Calculated properties

Q: What does optB88-vdW//r²SCAN+rVV10 give for the reaction [C4H10O3P]H* + HfCl4 → [C4H10O3P]HfCl3* + HCl at a full inhibitor layer of butylphosphonic acid (bound by BuPO3H2 → PC4H10O3* + ½ H2; 5.7 per nm²), less one molecule per cell, on bare Ru(0001) slab (surface cell area 1.57 nm²) (remark: not checked against measurements; a higher saddle may lie on the way; the reference layer relaxed to a lower form; the top may be a constrained point on the way into the layer)?
A: The transition-state level, with the zero of energy at the separated reactants is 0.91 eV.

Task: estimate the optB88-vdW//r²SCAN+rVV10 result for the reaction MoCl5 → MoCl4* + Cl* at a full inhibitor layer of aniline (bound by aniline → C6H6N* + ½ H2; 3.0 per nm²), less one molecule per cell, on bare Rh(111) slab (surface cell area 0.99 nm²) (remark: not checked against measurements; its electronic state is in doubt; other bonds change too; r2SCAN+rVV10's magnetism here may be an artefact; the inhibitors move aside, over an unknown barrier).
Answer: transition-state level, with the zero of energy at the separated reactants -2.71 eV, change in transition-state energy on inhibition, inhibited minus uninhibited, most favourable site on each surface 1.37 eV and ΔE_rxn (separated reactants → adsorbed products) -3.13 eV

Task: estimate the rev-vdW-DF2//r²SCAN+rVV10 result for the reaction C3H9Si* → CH3* + C2H6Si* at a full inhibitor layer of (dimethylamino)trimethylsilane (bound by SiMe3(NMe2) → SiC3H9* + C2H6N*; 1.2 per nm²) on W(110)-(2×1)-O (0.5 ML, threefold hollow sites) (surface cell area 1.70 nm²) (remark: r2SCAN+rVV10 missed its lab check on layers' densities and losses; the products may lie far above their lowest places).
Answer: ΔE_rxn (adsorbed products) 0.61 eV

Task: estimate the r²SCAN+rVV10 result for tricarbonyl(1,3-cyclohexadiene)ruthenium adsorbed on bare Co(0001) slab (surface cell area 0.84 nm²).
Answer: change in the surface-normal dipole moment per cell on adsorption, positive if its positive end is on the vacuum side 0.51 e Å, ΔΦ -1.09 eV, ΔZPE for adsorption -0.06 eV and adsorption entropy ΔS_ads at 250 °C and 1 bar, harmonic approximation -239 J/(mol K)